Within DFT-PBEsol, SnTiSe4 (space group P-42c) (at 4.5 GPa) is found to have a mean atomic volume of 24.4 A^3/atom. Within evGW0@r²SCAN, MoF6 (space group Pnma) (+0.75% uniaxial strain along [001]) is found to have a calculated min. direct gap of 8.203 eV. Within PET-OMat-S (machine-learned potential), Mn3ZnSeTe3 (space group P3m1) is found to have a mean atomic volume of 29.9 A^3/atom. Cs2SrSnGeSe4 (space group Cm) was studied in mBEEF, where its calculated min. direct gap equals 1.356 eV. BaSrZr2O6 (space group Imm2) (-1% uniaxial strain along [100]) was studied in DFT-r2SCAN, where its electron effective mass equals 0.70 m0. Within CHGNet 0.3.0 (machine-learned potential), PbGe2SSe2 (space group Imm2) (at 6 GPa) is found to have a mean atomic volume of 22.2 A^3/atom. GeH2Br2 (space group C2/c) was studied in r²SCAN+D3(BJ), where its average nearest-neighbor distance at the 2-coordinate Ge site equals 1.510 angstrom. Within SevenNet-l3i5 (machine-learned potential), CoFeBi2O8 (space group Cmmm) is found to have a K_0 of 132 GPa. La2LuNi9 (space group R-3m) was studied in SevenNet-0 (machine-learned potential) (remark: without LO-TO splitting), where its top zone-centre optical mode equals 290 cm-1. Mg3Al2P4 (space group C2/c) (at 6 GPa) was studied in DFT-HSE06, where its photon energy at which the absorption coefficient reaches 10 μm⁻¹ equals 3.412 eV, its reflectance (589 nm) equals 26.22 %, its RI at 589 nm equals 3.099, its k at 589 nm equals 0.001, its RI at 193 nm equals 2.033 and its k at 193 nm equals 2.961. C7H8Se (space group P21) was studied in rVV10, where its theoretical density equals 1.694 g/cm³, its average nearest-neighbor distance ⟨d_NN⟩ equals 1.162 angstrom, its cell length a equals 5.527 angstrom, its length of lattice vector b equals 4.887 angstrom, its cell parameter along the c axis equals 12.53 angstrom and its lattice parameter β (conventional cell) equals 97.61 degrees. TiZr2C2 (space group Immm) (+3% biaxial strain in the (001) plane, other dimensions held) was studied in DFT-PBEsol, where its density of electronic states g(E) within roughly 0.2 eV on either side of the Fermi level equals 0.518 states/eV per atom, its strain energy per atom equals 33.91 meV per atom and its mean in-plane normal stress in the tension-positive convention equals 12.03 GPa.